DFT-HSE06 run on monoclinic Ga2O3, Ga-site Zn (Zn(Ga)), on the Ga site with 4 O neighbours at a mean 1.84 Å, net spin 1 μB at charge 0 and 0 μB at charge -1, in a metastable form at charge -1 (remark: such energies were too low in their lab check) finished: vertical emission energy for radiative electron capture at charge state 0 = 1.91 eV, vertical optical ionization energy, electron to the conduction band, initial charge state -1 = 4.08 eV
RPBE//rev-vdW-DF2 run on the reaction Ni(dmap)2* → Ni(dmap)* + dmap* on Ni/Si-terminated NiSi(111) precovered with 10.4 O per nm², 1.54 nm² cell, dmap: 1-dimethylamino-2-propoxide (remark: the surface itself rearranges; the layer rearranges into a lower form than its reference; an adsorbed state may be short-lived; the layer has a lower arrangement that the search missed; the barrier may be far too high, as the path may not begin at the reactant's lowest pose; counts from the reactant's rearranged layer; the top may be too high, as its layer is in a higher form than the reactant's; may include a further rebuilding of the surface; a lower path may have been missed) finished: E_TS − E_IS, with the adsorbed reactant as initial state = 1.99 eV
harmonic transition-state theory on rev-vdW-DF2 run on the reaction RhF6* → RhF5* + F* on Rh(111) precovered with 23.8 B per nm², 1.01 nm² cell (remark: this method missed its lab check on clean surfaces' barriers; the layer has a lower arrangement that the search missed; the surface itself rearranges; counts from the reactant's rearranged layer; may be too fast, as any rise to the separated fragments isn't counted) finished: log10 of the reaction probability per gas-surface collision at 300 °C = 0.0
TASK run on oxygen vacancy near the a-SiO2/β-Ga2O3(010) interface, 5.8 Å into the amorphous SiO2 from interface 1, at a site bonded to 2 Si (remark: one site in one model; includes a wider rearrangement of the stack; not converged with the cell's size; the same calculation in HSE06 missed its lab check) finished: thermodynamic transition level ε(+2/0) relative to the β-Ga2O3 VBM = 1.70 eV
r2SCAN+rVV10//rev-vdW-DF2 run on reaction Ni(CH3CH(CH2)NCHCHNCH(CH3)CH3)(iPr-dad)* → Ni(iPr-dad)* + CH3CH(CH2)NCHCHNCH(CH3)CH3* on Al-terminated NiAl(100), iPr-dad: 1,4-diisopropyl-1,4-diazabutadiene (remark: the same calculation in rev-vdW-DF2 missed its lab check; the saddle has no imaginary mode on a rigid slab; DFT didn't follow the whole path) finished: E_TS − E_IS, with the adsorbed reactant as initial state = 0.97 eV
HSE06 + one-dimensional multiphonon theory run on baddeleyite-type HfO2, H-Ti pair (H(i)–Ti(Hf)), net spin 0 μB at charge +1 and 1 μB at charge 0, in a metastable form at charge +1 (remark: other routes probably dominate; such values missed their lab check badly, and real capture can be far faster) finished: direct non-radiative multiphonon capture cross-section for electrons at 300 K, defect initially in charge state +1 = 2.3e-17 cm², direct non-radiative multiphonon capture cross-section for electrons at 150 K, defect initially in charge state +1 = 1.3e-17 cm², direct non-radiative multiphonon capture cross-section for electrons at 450 K, defect initially in charge state +1 = 6.4e-17 cm², direct multiphonon electron capture coefficient at 300 K for the defect in charge state +1 = 2.1e-10 cm³/s, E_σ for electron capture near 300 K, initial charge state q = +1 = 0.05 eV
CCSD(T)//ωB97X-D3(BJ) run on gas-phase dissociative ionization e⁻ + SeMe(OSiMe3) → Se(OSiMe3) + CH3⁺ + 2 e⁻ (remark: not checked against measurements) finished: thermochemical threshold E_th(0 K) = 12.38 eV
PBEsol ΔSCF on r2SCAN+rVV10 geometries run on (101) surface of α-cristobalite SiO2 with a single-silanol density of 4.9 nm⁻², S atom (in ClHSSb; bonded to H and Sb; accepting an H bond from O) of the adsorbed product of the step O-SbCl2* + H2S → O-SbCl(SH)* + HCl (earlier: SbCl3 binds at O-H and loses Cl as HCl), coverage 0.61 per nm² (remark: not checked against measurements; the product may have lower forms; less sure, as electrons probably drifted into a level that the hole pulls down) finished: S 2p3/2 binding energy shift relative to S bonded to 2 H in gas-phase H2S = -1.56 eV
r2SCAN with semicore states run on a-In–Ga–Zn–O with cation ratio In:Ga:Zn = 2:1:3, Zn atom (bonded to 5 O at 2.00 to 2.25 Å), defect-free, quenched sample 6 (remark: such values missed their lab check; a learned potential made the glass) finished: ⁶⁷Zn C_Q = 18.9 MHz
DFT-r2SCAN run on HfB2 [P6/mmm], Ir on B's site, rich limits set by the pure elements or spontaneous vacancies, ignoring other compounds (remark: not checked against measurements; may not be converged with the cell's size) finished: Ir impurity formation energy in the Hf-rich limit, referenced to bulk Ir = 3.15 eV, Ir impurity formation energy in the B-rich limit, referenced to bulk Ir = 4.76 eV
r2SCAN+rVV10 run on free-standing fluorite-type CeO2 (Fm-3m) nanosheet with (100) faces and 4 cation layers, bare (remark: this method missed its lab check) finished: cation interlayer relaxation Δd_1,2 vs. bulk (counted from the surface inward, top and bottom averaged) = 1.4 %, cation interlayer relaxation Δd_2,3 vs. bulk (counted from the surface inward, top and bottom averaged) = 0.8 %
harmonic transition-state theory on rev-vdW-DF2 run on loss of one H atom from adsorbed HCOOH to the Ir(111) surface, leaving HCOO* and H*, at a CH2CHCH2 precoverage of 2.9 per nm², 1.03 nm² cell (remark: this method missed its lab check on clean surfaces' barriers; any barrier to entering the layer is left out) finished: decadic logarithm of the reactive sticking coefficient at 300 °C in the absence of blocking by the layer = 0.0
HSE06 on r2SCAN geometries run on a-In-Zn-O (cation ratio In:Zn = 1:5), O atom (bonded to 4 Zn; 3.89 Å from the defect) at interstitial H (charge -1; as a hydroxyl; nearest metals Zn at 2.4 Å, Zn at 2.5 Å, Zn at 2.7 Å, Zn at 2.8 Å and In at 2.8 Å) (remark: such values missed their lab check; a learned potential made the glass; it may ionize in a larger cell; metals trap two of the electrons, and in HSE06 such forms are almost never as stable as charge +1; includes a lasting rearrangement of the glass) finished: nuclear quadrupole coupling constant C_Q of ¹⁷O = 2.80 MHz
PBEsol + harmonic transition-state theory on rescaled r2SCAN geometries and vibrations run on tetragonal IrO2 [P4_2/mnm], migration of the S interstitial, at rest S takes a site of O and pushes that atom out, in the fastest direction, along [001] (remark: not checked against measurements; most of the impurity would be trapped at vacancies, so a measured diffusivity would be lower) finished: log10 of the diffusion coefficient in m²/s at 100 °C = -21.9, log10 of the diffusion coefficient in m²/s at 400 °C = -14.9, log10 of the diffusion coefficient in m²/s at 800 °C = -11.7, apparent activation energy of the diffusion coefficient at 400 °C = 1.16 eV, log₁₀[D₀/(m² s⁻¹)] at 400 °C = -6.2
DFT-r2SCAN run on Ge on Ni's site in amorphous Ni55W45, mean over sites (remark: not checked against measurements; a learned potential made the glass) finished: substitutional formation energy referenced to bulk Ge and bulk Ni = -0.32 eV
DFT (LDA) run on Hf0.5Zr0.5O2 in the polar orthorhombic Pca2_1 phase, (011) film at -2% biaxial strain, one quasi-random Hf16Zr16O64 cell, uniform polarization reversal with the polar and spacer layers swapping roles (remark: the same calculation in r2SCAN+rVV10 missed its lab check; real films switch at far lower fields) finished: E_c,int from the path's maximum slope, forward direction = 12.4 MV/cm, theoretical intrinsic coercivity from the steepest slope of the polarization-reversal path, backward = 12.4 MV/cm